DFT results

1. monoclinic Cu2GeO3 (Cc, monoclinic): r2SCAN0 calculated minimum vertical band gap 2.522 eV
2. monoclinic Cd3Hg3Se2Te4 (Cm, monoclinic): MACE-MPA-0 (machine-learned potential) volume per atom 34.6 Å^3/atom
3. orthorhombic FeMn2Si2 (Immm, orthorhombic), constrained to the FeTi2Si2 lattice: SevenNet-0 (machine-learned potential) bulk modulus B 72 GPa
4. monoclinic Pd7Ni3 (C2/m, monoclinic): EAM (force field) volume per atom 13.8 Å^3/atom
5. IBr3 (P-1): vdW-DF-cx direction-averaged hole mass m_h (harmonic mean) 2.187 m_e
6. monoclinic HfVSeTe3 (Pm, monoclinic), constrained to the HfNbSeTe3 lattice: rVV10 density of states N(E) averaged over approximately E_F ± 0.2 eV 0.507 states/eV per atom, spin polarization P close to the Fermi level 63.50 %, Voigt–Reuss–Hill shear modulus 15.51 GPa, modulus of elasticity (Hill average) 39.30 GPa, highest spin moment of any atom 1.502 μB, VRH Poisson's ratio 0.267
7. trigonal RbCuAlF6 (P312, trigonal): rSCAN net spin moment 0.11 Bohr magnetons per atom
8. tetragonal Cs2TiClBr5 (I4mm, tetragonal): PET-OMat-S (machine-learned potential) second-order elastic constant C44 4.96 GPa, VRH Poisson's ratio 0.268, longitudinal sound speed in the polycrystalline material 1.885 km/s, isotropic aggregate V_S 1.061 km/s, elastic Debye temperature θ_D 105.4 K
9. hexagonal ScTiPbN (P63mc, hexagonal): GGA-PBEsol volume per atom 15.8 Å^3/atom
10. NaTlRuF6 (F-43m): SevenNet-l3i5 (machine-learned potential) minimum optical phonon frequency ω_min at the Γ point (imaginary modes negative) -107.3 cm-1
11. orthorhombic V2CrSi6 (C222, orthorhombic), under biaxial strain of +1% in the (100) plane: GGA-PBEsol calculated band gap 0.00 eV
12. monoclinic CF2OS (P21/c, monoclinic), under biaxial strain of -1.5% in the (010) plane: r2SCAN+rVV10 calculated band gap 3.56 eV